We ran GW (G₀W₀@r²SCAN) on orthorhombic Na₂MnBr₂Cl₂ in Pmm2 and found that its calculated bandgap energy is 5.7 eV.
When the (010) surface of Si5CGe4 in Cm (7.5 Å film) is calculated with HSE06 hybrid DFT (remark: doubtful), the calculated bandgap energy is 0.3 eV.
When BZrN2Cl in I-4m2 is calculated with DFT (PBEsol), the calculated bandgap energy is 2.6 eV.
We ran HSE06 hybrid DFT on cubic NbRuNiAl in F4̄3m and found that its calculated bandgap energy is 0.0 eV.
When rhombohedral ordered Sn₀.₂Ge₀.₈S₀.₈Te₀.₂(112̄0) surface in R3m (slab thickness = 7.8 Å) is calculated with HSE06 hybrid DFT, the calculated bandgap energy is 1.3 eV.
We ran HSE06 hybrid DFT on Ba2AuSb in Fm-3m and found that its calculated bandgap energy is 1.0 eV.
When MgTe in Fm-3m is calculated with HSE06 hybrid DFT, the calculated bandgap energy is 1.1 eV. Experiment gives MgTe (zincblende, F-43m) a band gap of 3.4 eV (direct, low temperature).
We ran r²SCAN+D3(BJ)-ATM on D019 WIr₃(101̄0) surface in P6₃/mmc (slab thickness = 19.0 Å) and found that its calculated bandgap energy is 0.0 eV.
We ran HISS+SOC on orthorhombic HfTa₃Si₂(110) surface in Fmm2 (slab thickness = 6.6 Å) and found that its calculated bandgap energy is 0.0 eV.
When the (100) surface of CaRuAsF in P4/nmm (4.0 Å film) is calculated with DFT (PBEsol), the calculated bandgap energy is 0.2 eV.
When a (110)-oriented slab of La₃Zn₂Al (roughly 13 Å in thickness, outermost Al sites occupied by In) is calculated with HSE06 hybrid DFT, the calculated bandgap energy is 0.0 eV.
When trigonal MgBeSe₂ in P3m1 is calculated with PBEsol+D3(BJ), the calculated bandgap energy is 2.5 eV.